Calculated properties

crystal; space group; case; functional; remark; result
P-4m2 Si3Ge with 2.08% of the Ge atoms replaced by P (2.5×10²⁰ cm⁻³); -; neutral dopants arranged periodically in an ordered alloy, fixed undoped r2SCAN cell, without spin-orbit interaction; TASK on r²SCAN geometries; not checked against measurements; "Fermi level relative to the conduction band minimum in the rigid-band model of the undoped host with the same number of electrons 0.297 eV; rigid-band DOS at EF of the host at the same n-type carrier concentration 2.2e+21 per eV per cm³"
polar Pca2₁ HfO2 containing Sr on 3.12% of cation sites together with compensating O-site vacancies on 1.56% of O sites; -; (111) layer under equibiaxial strain of +2%, one Hf31SrO63 special quasi-random cell, domain-wall-free polarization reversal through the tetragonal phase; PBEsol; "not checked against measurements; the tetragonal structure is no minimum here, so the path may pass by others"; "barrier height for polarization switching 46.4 meV per formula unit; relative energy of the reversed state (initial state = 0, dopants not redistributed) 16.5 meV per formula unit; Ps = ΔP/2 along the c axis 44.5 μC/cm²"
cubic boron nitride; -; Si_N, charge state +2, 3 unpaired electrons; r2SCAN; -; Si off-site displacement Δr 0.00 Å
Li on free-standing pristine graphene under +4% biaxial strain (tensile); -; relaxed adsorption geometry; r²SCAN+rVV10; the spin state depends on the k-mesh; "Hirshfeld spin moment of Li 0.00 Bohr magnetons; M_tot 0 Bohr magnetons"
pristine (100) surface of TiN; -; "reaction HfCl4 → HfCl3* + Cl* at a full inhibitor layer of butylphosphonic acid (bound by BuPO3H2 → PC4H10O3* + ½ H2; 5.6 per nm²), supercell area of 1.78 nm²"; r²SCAN+rVV10; "not checked against measurements; from a constrained structure, not a true saddle; its electronic state is in doubt"; ETS − EIS, with the adsorbed state as initial state (IS) 7.58 eV
Mg-doped m-Hf0.5Zr0.5O2 (P21/c), 3.12 cat% Mg, with 1.56% compensating O vacancies; -; on a (001) polar-phase template at -1% epitaxial strain, in its own energetically favored orientation, one Zr16Hf15MgO63 quasirandom configuration; r²SCAN+rVV10; -; "effective coordination number (ECN) of Mg 5.8; average bond length of Mg 2.110 Å; effective coordination number (ECN) of Hf 6.6; average bond length of Hf 2.115 Å; effective coordination number (ECN) of Zr 6.6; average bond length of Zr 2.126 Å"
the reaction CCHC(O)CHCC* → CCHC(O)CHC* + C* on Rh(211); -; -; rev-vdW-DF2; this method missed its lab check; transition-state energy relative to the adsorbed reactant 1.05 eV
hydroxylated m-ZrO2(-111) with 4.5 bridging OH/nm²; -; "reaction Ru(chd)(CO)3 → RuC9H8O3* (in which its C bonds to the surface's O; Ru(chd)(CO)3 = tricarbonyl(1,3-cyclohexadiene)ruthenium), supercell area of 1.33 nm²"; r²SCAN+rVV10; -; "C–O separation at the saddle point for the bond that forms 1.91 Å; lower bound on the imaginary frequency of the transition state 262 cm⁻¹"
wurtzite ZnO with Mg on 66.7% of the cation sites; -; (0001) film at -3% biaxial strain, one quasi-random Mg32Zn16O48 cell, lowest unconstrained path found for polarization reversal in 48 formula units; r2SCAN; not checked against measurements; barrier height for polarization switching 66.9 meV per formula unit
gas-phase reaction e + Te(NCO)2 → NCO⁺ + Te(NCO) + 2e; -; -; r²SCAN-D4//ωB97X-D3(BJ); not checked against measurements; thermochemical threshold at 0 K 14.13 eV
wz-AlN:Mg,W with 25% Mg and 8.33% W as percentages of all cation sites; -; relaxed lattice parameters and positions (zero stress), one Al32Mg12W4N48 SQS, no configurational averaging; r²SCAN+rVV10; this method missed its lab check; electromechanical coupling coefficient k_t² 11.9 %
amorphous organosilica (SiCOH) with a quarter of its siloxane linkages replaced by Si-CH2-Si (represented by Si32C16O48H32); -; reaction Si-O + HBr → Si-Br + H-O of one molecule with one Si-O bond, lowest-lying among such bonds considered; r²SCAN on r²SCAN+rVV10 geometries; "barely checked against measurements; the glass is a bond-switching model; probably about 0.2 eV too low, to judge by coupled cluster on molecules; the attacked bond doesn't fully break"; energy of the transition state with respect to the separated reactants (free molecule and glass) 1.12 eV
isolated Cl⁰–Se⁰ atom pair; -; screened-to-unscreened ratio of the internuclear potential, for the lowest state found; scalar-relativistic r²SCAN; not checked against measurements; "screening function φ(0.5 Å) 0.0684; screening function φ(0.6 Å) 0.0452; screening function φ(0.7 Å) 0.0314; screening function φ(0.8 Å) 0.0229; screening function φ(0.9 Å) 0.0170; screening function φ(1 Å) 0.0125"
amorphous Al2O3 with 7.2 F per nm²; -; "surface F atom (bonded to Al; 1.5 Å below the surface's top heavy atom)"; HSE06 ΔSCF on r²SCAN+rVV10 geometries; "its lab check passed, but had no case like this; one small patch, and a learned potential made the glass; the surface is metastable, as it has a lower form"; F 1s BE (vs. E_vac, one-point calibration to experiment) 691.82 eV
gas-phase reaction AlMe2(OtBu) → AlMe(OtBu) + Me; -; -; r²SCAN-D4//PBE0-D3(BJ); not checked against measurements; ΔH_diss(298 K) of the bond 318.4 kJ mol⁻¹
monoclinic (P21/c) Hf0.5Zr0.5O2 with La on 6.25% of the cation sites and compensating vacancies on 1.56% of the O sites; -; clamped to the polar phase's (111) plane at +3% biaxial strain, in its own lowest orientation, one quasi-random Hf15Zr15La2O63 cell; r²SCAN+rVV10; not checked against measurements; energy difference from the polar Pca2_1 film, E − E_film(Pca2_1) -34.3 meV per formula unit
baddeleyite-type hafnium(IV) oxide; -; S_O, charge -1, spin 1/2, on the O site with 3 Hf at a mean 2.08 Å, about C1 symmetry, nucleus: S with 3 Hf at 2.37 to 2.52 Å and 2 O at 2.66 to 2.70 Å, part of the defect, 2.39 Å from the atom with the most spin; HSE06; -; "quadrupole coupling constant (QCC) eQV_zz/h for sulfur-33 -6.96 MHz; η 0.22; atomic spin population (Voronoi partitioning) 0.014 electrons; l = 0 projected spin population in the atom's PAW sphere -0.001 electrons; l = 1 component of the spin population in the atom's PAW sphere -0.004 electrons; Nd↑ − Nd↓ in the atom's PAW sphere 0.004 electrons"
vacant tungsten site in free-standing monolayer WS2 (2H polytype) with both in-plane lattice constants expanded by 2%; -; -; r²SCAN+rVV10+SOC; such values missed their lab check; "ε(+/0) − Ev -0.41 eV; Ec − ε(+/0) 1.84 eV; ε(+1/0) vs. vacuum -6.20 eV; ε(0/-) − Ev 0.82 eV; Ec − ε(0/-) 0.60 eV; ε(0/-1) vs. vacuum -4.97 eV"
the aqueous cleavage of the Zr-O bond of Zr(OH)3-OSi(OH)3 (a cluster model of a silicate of Zr) by HCl; -; 3 further explicit waters, etchant at 1 mol/L, its parts already together, a path on which the metal first binds the new group; ωB97M-V/SMD//B3LYP-D4; "this method missed its lab check; the vibrations don't confirm a saddle; the metal has fewer neighbors than in many solids, so may react far more easily than its film; the metal may hold too few waters; ωB97M-V's barriers on metals are below measured ones; forms with a further bridge, which can be much lower, were left out"; "overall free-energy barrier ΔG‡ (25 °C, largest climb from the reactants or any earlier minimum) 70.4 kJ mol⁻¹; log10(k_Eyring/s⁻¹) per bond at 25 °C with 1 mol/L pre-associated etchant 0.5"
cubic gold; Fm-3m, No. 225; impurity-diffusion jump of one chromium atom into a neighboring gold vacancy, 2.92 Å hop along (0, 0.5, 0.5) in fractional coordinates; PBEsol + a wind-force scattering model; the same calculation in r2SCAN missed its lab check; electromigration wind-force coefficient K, Z*_wind × ρ, with j parallel to the jump vector (negative = force in the direction of electron flow) -83 uOhm cm
gaseous Mo(SiH3)Cl4; -; -; ωB97M-V//ωB97X-D3(BJ); -; ground-state multiplicity 2
gaseous HfCl3(OAc); -; name: (acetato)trichlorohafnium; ωB97X-D3(BJ); -; "q_Hirshfeld(Hf) 0.70 e; minimum Hirshfeld charge on a single Cl atom -0.20 e; Hirshfeld charge of the most positive chlorine atom -0.18 e; Hirshfeld charge on the acetato ligand -0.13 e"
saddle point for the gas-phase NbBr5 + HI → NbBr4I + HBr protonolysis reaction; -; reaction path with spin multiplicity 1; ωB97X-D3(BJ); -; "Nb-Br distance (breaking bond) 2.71 Å; breaking-bond Nb-Br MBO 0.70; H-I distance (breaking bond) 1.83 Å; breaking-bond H-I MBO 0.51; incipient Nb–I bond distance 2.92 Å; Mayer bond order (MBO) of the Nb–I bond being formed 0.72"
2H-aluminium nitride; -; V_Al, charge -2, spin 1/2, about Cs symmetry, nucleus: Al with 4 N at 1.87 to 1.90 Å, 1.87 Å from the atom with the most spin, mean of 2 alike; r²SCAN on HSE06 geometries; the isotropic part lacks core polarization; "²⁷Al isotropic hyperfine coupling constant -28.8 MHz; b(²⁷Al) = (A∥ − A_iso)/2 0.92 MHz"
Heusler Rh2CuSn; Fm-3m, No. 225; J ⟂ [110] within the (001) surface plane, single crystal, Fuchs-Sondheimer-type diffuse surfaces with p = 0; r²SCAN + a Boltzmann size-effect model; "not checked against measurements; its bulk resistivity comes from a calculation that missed its lab check"; "film resistivity ρ at t = 5 nm, T = 295 K 23.8 uOhm cm; film resistivity ρ at t = 10 nm, T = 295 K 15.1 uOhm cm; film resistivity ρ at t = 20 nm, T = 295 K 10.1 uOhm cm"
sulfur at the Σ13 (431)[-111] symmetric tilt boundary of face-centered cubic Cu; -; solute concentration at the boundary of 1 atom/0.98 nm²; PBEsol; only its sign in r2SCAN was checked against measurements; Rice-Wang change in work of separation per solute atom, solute left in its as-cleaved position (negative if embrittling) -1.37 eV
amorphous Ga2O3; -; "Ga atom (bonded to 5 O; to 4 O without the defect; 3.55 Å from the defect) at an O vacancy holding one H (charge -1; as H on metal; the missing O was bonded to 3 Ga; nearest metals Ga at 1.3 Å, Ga at 1.6 Å, Ga at 2.6 Å, Ga at 3.5 Å and Ga at 3.5 Å)"; HSE06 on r²SCAN geometries; "such values missed their lab check; a learned potential made the glass; metals trap two of the electrons, and in HSE06 such forms are almost never as stable as charge +1"; ⁷¹Ga quadrupolar coupling constant C_Q 32.5 MHz
zircon-type hafnium(IV) silicate; -; (N_O + N_O) complex, charge state 0; r2SCAN; such values missed their lab check; "initial-state O 1s core-level binding energy shift relative to the pristine crystal for an atom 2.9 Å from the defect center -0.11 eV; initial-state O 1s core-level binding energy shift relative to the pristine crystal for an atom 3.2 Å from the defect center -0.19 eV; initial-state O 1s ΔBE referenced to the defect-free host (1 atom, distance to defect center 3.3 Å, algebraic minimum over 2 nonequivalent sites at that distance) -0.14 eV; O 1s BE shift vs. defect-free bulk in the initial-state approximation (single atom 3.3 Å from the defect centre, higher-valued of 2 environments at this distance) 0.24 eV; initial-state O 1s core-level binding energy shift relative to the pristine crystal for an atom 3.4 Å from the defect center 0.19 eV; initial-state O 1s core-level binding energy shift relative to the pristine crystal for an atom 3.5 Å from the defect center -0.03 eV"
three-coordinated Si dangling-bond site (all three neighbours O) near the interface of SiO2 on a Si(001) substrate, interface model 2; -; 2.6 Å into the amorphous SiO2 from interface 1, total charge 0, reaction: Si• + NH3 → Si-NH2 + H; HISS; "one path at one site in one model; the released atom ends up bonded, not free; an end point may not be fully relaxed; not checked against measurements"; initial-state energy relative to the isolated neutral dangling bond and gas-phase NH3 0.52 eV
the aqueous cleavage of the Si-N bond of Si(NH2)2(OH)-NHSiH3 (a cluster model of silicon nitride) by F⁻ with NH4⁺; -; 3 further explicit waters, etchant at 1 mol/L, its parts already together, associative path; PBE0-D3(BJ)/SMD//B3LYP-D4; "this method missed its lab check; in ωB97M-V/SMD it lies below a neighboring minimum, so is no barrier from that side"; "relative Gibbs energy of TS2 (hydrogen transfer, 25 °C, separated reactants as zero) 19.8 kJ mol⁻¹; G_rel of the 3rd TS (H transfer, T = 25 °C, zero at separated reactants) -3.5 kJ mol⁻¹"
gas-phase dissociative electron attachment e⁻ + RhMeCl2 → RhMeCl⁻ + Cl; -; -; B2GP-PLYP-D3(BJ)//ωB97X-D3(BJ); "not checked against measurements; a ground state's spin is unsure"; thermochemical threshold at 0 K 0.77 eV
phosphosilicate glass (PSG) with P:Si = 1:8 (Si32P4O74 model); -; reaction P-O + HF → P-F + H-O of one molecule with one P-O bond, at a representative 1.56 Å P–O bond, attacked P coordinated by 4 O, leaving O by 1 P and 1 Si, P–O–Si angle 143°; PBE0-D3(BJ) on r²SCAN+rVV10 geometries; "the glass is a bond-switching model; the highest of 3 saddles; the H passes by way of another atom; a higher saddle may lie on the way"; calculated electronic gap of the cell at k = 0 in the transition state (TS) 7.29 eV